First-principles data

optB86b-vdW gives 10H-silicon carbide [P3m1] (under an applied pressure of 16 GPa) a calculated band gap of 2.03 eV. Experiment gives SiC (4H, P63mc) at ambient pressure a band gap of 3.26 eV (indirect).
DFT (PBEsol) predicts that Ta2CO [P3m1] (on the lattice of Ta2CN) has an average DOS within approximately ±0.2 eV of the Fermi level of 0.173 states/eV per atom, a mean Fermi speed of 3.660 10⁵ m/s, a directionally averaged bare plasma frequency of 2.355 eV, a basal-plane Drude plasma energy ħω_p of 2.594 eV, a Drude plasma energy ħω_p along the c axis of 1.782 eV and a direction-averaged resistivity scaling figure of merit (ρ<sub>0λ</sub>) of 43.37 10⁻¹⁶ Ω m².
DFT (PBEsol) predicts that Sr<sub>5</sub>CaAg<sub>4</sub>Zn<sub>2</sub> [C2/m] has a calculated band gap of 0.00 eV.
DFT (PBEsol) gives SnGe<sub>7</sub> [R3] a softest optical mode frequency at q = 0 (negative if unstable) of 50.90 1/cm.
r2SCAN+rVV10 gives SnO [Pmn21] (+2.4% shear strain between [100] and [001]) a nearest-neighbor distance averaged over all atoms of 2.118 angstrom, a shortest center-to-vertex distance in the O coordination polyhedron of 2.118 angstrom and a maximum distance from O to its first-shell neighbors of 2.131 angstrom.
DFT (PBEsol) gives MgZn<sub>2</sub>O<sub>3</sub> [Immm] a softest optical mode frequency at q = 0 (negative if unstable) of 137.9 1/cm, a lattice thermal conductivity at 300 K, averaged over x, y and z of 11.17 W/m-K and an average κ<sub>L</sub> at 300 K (isotopically pure) of 11.32 W/m-K.
SevenNet-l3i5 (machine-learned potential) predicts that CrAu<sub>3</sub> [Pm-3m] has an average volume per atom of 17.6 Å³ per atom.
DFT (PBEsol) predicts that NaLi<sub>3</sub>B<sub>2</sub>F<sub>10</sub> [C2/m] (+1% equibiaxial strain in (001)) (remark: without LO-TO splitting) has a highest-frequency Γ mode without LO–TO splitting of 1070 1/cm.
PET-OMat-S (machine-learned potential) predicts that In<sub>4</sub>PBi<sub>3</sub> [P-43m] (remark: without LO-TO splitting) has a highest-frequency Γ mode without LO–TO splitting of 247 1/cm.
MS-PBEl gives Ti2CoAl3 [R-3m] an average DOS within approximately ±0.2 eV of the Fermi level of 0.876 states/eV per atom.
HSE12s predicts that InAl<sub>2</sub> [R-3m] has an average volume per atom of 23.3 Å³ per atom.
DFT (r2SCAN) gives TaRh<sub>2</sub>Ni [P4/mmm] a softest optical mode frequency at q = 0 (negative if unstable) of 124.0 1/cm.
DFT (PBEsol) gives Mg2HgZn2S5 [R3m] a bulk elastic modulus of 65 GPa.
TM predicts that Ga<sub>5</sub>Al<sub>3</sub>Sb<sub>2</sub>As<sub>6</sub> [Amm2] (remark: doubtful: it includes the strain energy of another functional's geometry) has an enthalpy of mixing ΔH<sub>mix</sub> from the Amm2 end members Ga<sub>5</sub>Al<sub>3</sub>Sb<sub>8</sub> and Ga<sub>5</sub>Al<sub>3</sub>As<sub>8</sub> of 14.76 meV atom⁻¹.
r2SCAN+rVV10 gives Cd<sub>2</sub>Be<sub>3</sub>S<sub>2</sub>Te<sub>3</sub> [R3m] a formation energy of -0.53 eV atom⁻¹.
MACE-MPA-0 (machine-learned potential) predicts that Pb<sub>2</sub>Sn<sub>2</sub>Se<sub>2</sub>TeS [Cm] has a bulk elastic modulus of 29 GPa.